{"formula": "HfZr2S2Te3Se", "sg": "P1", "case": "Cm order with 31% unlike pairs", "xc": "rVV10", "near-Fermi-level density of states (DOS, window half-width ≈ 0.4 eV) [states/eV per atom]": 0.234, "E − E(Cm order, 44% unlike pairs) [meV atom⁻¹]": 2.753}
{"formula": "GeSn3S6Te2", "sg": "P3m1", "xc": "DFT (LDA)", "near-Fermi-level density of states (DOS, window half-width ≈ 0.4 eV) [states/eV per atom]": 0.276}
{"formula": "C7 Pb8 Si1", "sg": "#156", "case": "pressure: 2 GPa", "xc": "LAK", "near-Fermi-level density of states (DOS, window half-width ≈ 0.4 eV) [states/eV per atom]": 0.289}
{"formula": "titanium platinum selenide (TiPtSe4)", "sg": "#164", "case": "constrained to the TiPtS4 lattice", "xc": "rev-vdW-DF2", "near-Fermi-level density of states (DOS, window half-width ≈ 0.4 eV) [states/eV per atom]": 0.344}
{"formula": "lanthanum copper nitride (LaCuN3)", "sg": "#166", "xc": "LAK", "near-Fermi-level density of states (DOS, window half-width ≈ 0.4 eV) [states/eV per atom]": 0.683}
{"formula": "Bi1 Ge2 O3", "sg": "#12", "xc": "revTPSS", "near-Fermi-level density of states (DOS, window half-width ≈ 0.4 eV) [states/eV per atom]": 0.192}
{"formula": "S6 Se4 Sn4 Ta1", "sg": "#156", "xc": "r2SCAN+rVV10", "near-Fermi-level density of states (DOS, window half-width ≈ 0.4 eV) [states/eV per atom]": 0.173}
{"formula": "lutetium gold arsenide (LuAu3As2)", "sg": "#12", "case": "pressure: 10 GPa", "xc": "DFT (PBEsol)", "near-Fermi-level density of states (DOS, window half-width ≈ 0.4 eV) [states/eV per atom]": 0.230}
{"formula": "In3 Mg2 Si4 Sr2 Zn1", "sg": "#8", "xc": "hybrid DFT (HSE06)", "near-Fermi-level density of states (DOS, window half-width ≈ 0.4 eV) [states/eV per atom]": 0.204}
{"formula": "yttrium tungsten oxide (YWO4)", "sg": "#88", "case": "pressure: 9 GPa", "xc": "DFT (PBEsol)", "near-Fermi-level density of states (DOS, window half-width ≈ 0.4 eV) [states/eV per atom]": 0.649}
{"formula": "calcium silver gold phosphide (Ca2Ag7AuP4)", "sg": "#6", "case": "under biaxial strain of +2.4% in the (001) plane", "xc": "hybrid DFT (HSE06)", "near-Fermi-level density of states (DOS, window half-width ≈ 0.4 eV) [states/eV per atom]": 0.103}
{"formula": "ruthenium tantalum vanadium oxide (Ru2TaVO8)", "sg": "#44", "xc": "hybrid DFT (HSE06)", "near-Fermi-level density of states (DOS, window half-width ≈ 0.4 eV) [states/eV per atom]": 0.291}